Calculated properties

[HSE06@PBE] SnSi2O6 (C222, #21), at a pressure of 3 GPa: theoretical smallest direct gap = 5.230 eV
[HSE06@PBE] CdHg2Te3 (C2), +1.5% uniaxial strain along [100], other dimensions held: theoretical smallest direct gap = 0.991 eV
[PW91] InAlN2 (P3m1), +1.5% biaxial strain in the (0001) plane, other dimensions held: theoretical smallest direct gap = 1.045 eV; vs expt.: Al0.5In0.5N (alloy, wurtzite, P63mc): optical gap = 2.56 eV (film, sputtered on sapphire, degenerate n-type 10^20-10^21 cm-3, Burstein-Moss shifted)
[HSE06@PBE] GeSi2N4 (Pm), +3% biaxial strain in the (001) plane: theoretical smallest direct gap = 4.677 eV
[LDA] LuYCl6 (C2, #5), -1% axial strain in the [100] direction: theoretical smallest direct gap = 4.487 eV
[PBEsol] Sc4AlN5 (R-3m) (remark: doubtful: the gap is so narrow that the bands may be crossed or inverted): theoretical smallest direct gap = 1.227 eV
[PBE] GaInO3 (R3c, #161), (11-20) in-plane biaxial strain of +3%: theoretical smallest direct gap = 1.207 eV; vs expt.: unstrained GaInO3 (β-Ga2O3 type, C2/m): band gap = 3.3 eV (approximate)
[HSE06@PBE] ZrSSe (P2/m, #10): theoretical smallest direct gap = 1.363 eV